With r²SCAN, we obtain for Cl at the Σ13 (510)[001] symmetric tilt grain boundary in bcc Mo (one solute atom per 0.76 nm²) (remark: only its sign was checked against measurements) a Rice-Wang change in the work of separation per solute atom (negative if embrittling) (solute left where the cleavage finds it) of -3.44 eV and a change in the work of separation per area (solute left where the cleavage finds it) of -0.73 J/m². Calculations on Bi at the Σ3 (111)[1-10] symmetric tilt grain boundary in fcc Cu (one solute atom per 0.66 nm²) with r²SCAN (remark: only its sign was checked against measurements) yield a Rice-Wang change in the work of separation per solute atom (negative if embrittling) (solute at its most stable site on either fracture surface) of -2.82 eV and a change in the work of separation per area (solute at its most stable site on either fracture surface) of -0.68 J/m². Calculations on MoSi2 (C11b) (211) twin boundary with Al on Si sites (solute coverage of one atom per 0.85 nm²) with GGA-PBEsol (remark: not checked against measurements) yield a Rice-Wang change in the work of separation per solute atom (negative if embrittling) (solute at its most stable site on either fracture surface) of 0.57 eV. Calculations on B-doped Σ7 (321)[-111] symmetric tilt grain boundary in fcc Rh (solute coverage of one atom per 0.81 nm²) with r²SCAN (remark: only its sign was checked against measurements; the host has moments that may be an artifact) yield a Rice-Wang change in the work of separation per solute atom (negative if embrittling) (solute left where the cleavage finds it) of 0.28 eV and a change in the work of separation per area (solute left where the cleavage finds it) of 0.06 J/m².